DFT results

| crystal | symmetry | system | method | remark | result | expt. |
|---|---|---|---|---|---|---|
| TaSe$_{2}$ | - | neutral V$_{Ta}$ defect in a sheet, 36 atoms/cell | GGA-PBE | - | height between the outermost atoms 3.533 Å; mean outward shift of the defect site's first shell of neighbours 0.113 Å; largest shift of a host atom 0.142 Å | - |
| NaLi3Cu4O4 | Imm2 | - | GGA-PBEsol | - | mean distance from Na to its 4 nearest neighbours 2.193 Å | - |
| BN | Fmm2 | neutral Li$_{i}$ defect, 24 atoms/cell | rev-vdW-DF2 | - | largest shift of a host atom 0.255 Å | - |
| CsRbO2 | Imm2 | - | GGA-PBEsol | - | lattice constant a 4.201 Å; lattice constant b 6.191 Å; lattice constant c 7.219 Å; density 4.428 g/cm³; mean distance to the nearest neighbour 2.171 Å; shortest distance between two atoms 1.498 Å | - |
| orthorhombic WNb2CN2(010) surface | Amm2 | film 8.8 angstroms in thickness | SevenNet-l3i5 (machine-learned potential) | - | surface energy 2.30 J/m2 | - |
| BiScSb$_{2}$Se$_{2}$Te$_{4}$ | Pm | - | GGA-PBE | doubtful | hole mass (harmonic mean over directions) 0.406 m_e | - |
| orthorhombic PtSi | Pnma | (100) surface, 8.4 Å film | GGA-PBE | - | density of states within about 0.2 eV of the Fermi level 0.362 states/eV per atom | - |
| Pd$_{3}$P | - | (010) thin film, thickness ≈ 7 Å, Au substituted for the outermost Pd | GGA-PBEsol | - | work function 5.11 eV | - |
| GaS | - | neutral V$_{S}$ defect in a sheet, 36 atoms/cell | vdW-DF2 | - | electron affinity 4.95 eV | - |
| Ti$_{2}$HfCN$_{2}$ | I4/mmm | neutral Ti$_{Hf}$ defect, 30 atoms per supercell, pure elements as reference | GGA-PBEsol | - | formation energy -0.31 eV | - |
| ordered Cd$_{0.5}$Hg$_{0.5}$S | - | (11-20) thin film, thickness ≈ 8 Å, Se substituted for the outermost S | GGA-PBEsol | - | ionization potential 5.74 eV | - |
| V2Cl | C222 | (001) surface, 17.2 Å film | GGA-PBE | - | surface energy 3.84 J/m2 | - |
| LaYTa2O8 | C2 | neutral Y-on-Ta antisite (site 1 of 2), 24-atom cell, from the pure elements | r²SCAN | doubtful | formation energy 4.37 eV | - |
| NbN | - | (11-20) film, about 9 Å thick, with Sc for the outermost Nb | GGA-PBEsol | - | work function 2.96 eV | - |
| ordered Ga$_{0.5}$Al$_{0.5}$N(11-20) slab | P3m1 | 7.9 Å thick film | PET-MAD-S 1.6 (machine-learned potential) | - | surface energy 2.19 J/m2 | - |
| Al$_{2}$CS | R3m | - | GGA-PBE | - | static dielectric constant 11.3 | - |
| HfZr3Si4S4 | I4mm | - | PET-MAD-S 1.6+D3(BJ) (machine-learned potential) | - | volume 16.7 Å³/atom | - |
| C14 ZrAl$_{2}$ | - | Cd$_{Al}$ defect (site 1 of 2), 1/24 substitution | r²SCAN | - | density of states within about 0.4 eV of the Fermi level 0.379 states/eV per atom | - |
| Au$_{2}$O$_{3}$(010) slab | Fdd2 | 12.8 Å thick film | HSE06@PBE | doubtful: the step to a band edge, which was taken from another method's bands, may not hold here | calculated band gap 1.12 eV | - |
| IrO$_{2}$ | - | (100) thin film, thickness ≈ 11 Å, S substituted for the outermost O | GGA-PBEsol | - | work function 5.35 eV | - |
| TaCu | R-3m | neutral V$_{Ta}$ defect, 32 atoms/cell | GGA-PBE | - | mean outward shift of the defect site's first shell of neighbours -0.032 Å; largest shift of a host atom 0.037 Å | - |
| Zr$_{3}$NbC$_{4}$ | R-3m | - | r²SCAN | doubtful: it includes the strain energy of another functional's geometry | formation energy -0.97 eV/atom | - |
| TiAlO3 | R3c | (11-20) surface, 7.4 Å film | LDA | - | work function 3.96 eV | - |
| TaMoS$_{2}$Se$_{2}$ | P-6m2 | neutral S$_{Se}$ defect, 24 atoms/cell | vdW-DF-cx | doubtful | density of states within about 0.4 eV of the Fermi level 0.368 states/eV per atom | - |
| wurtzite ZnTe(10-10) slab | - | 11.1 Å thick film | HSE06@PBE | - | electron affinity 3.06 eV | ZnTe (zincblende, F-43m): electron affinity = 3.53 eV (300 K) |
| tiemannite (HgSe) | - | (110) facet, 10.9 Å thick film | GGA-PBEsol | - | electron affinity 4.94 eV | - |
| Pd$_{3}$PtHg$_{2}$Te$_{6}$ | C2/m | - | PET-OMat-S (machine-learned potential) | - | bulk modulus 48 GPa | - |
| Sr2ZnN2 | I4/mmm | Ag substituting for Zn, 1 in 5 | GGA-PBEsol | doubtful | net spin moment of the cell 0.324 μB; largest spin moment on one atom 0.075 μB | - |
| NiPdGe$_{2}$(010) slab | Pmn2$_{1}$ | 11.3 Å thick film | GGA-PBE | - | mean distance to the nearest neighbour 2.441 Å; distance between the film's outermost nuclei 10.35 Å; shortest distance between two atoms 2.388 Å | - |
| B-Ta$_{2}$O$_{5}$(001) slab | - | 5.4 Å thick film | HSEsol | - | electron affinity 4.52 eV | Ta2O5 (phase not stated): electron affinity = 3.3 eV |
| CoMnCTe | Pmn2$_{1}$ | - | r²SCAN | - | density of states within about 0.4 eV of the Fermi level 0.410 states/eV per atom; spin polarisation near the Fermi level -9.20 %; largest spin moment on one atom 2.567 μB | - |
| BaS$_{2}$(100) slab | Cmmm | 8.6 Å thick film | LAK | - | ionization potential 3.64 eV | - |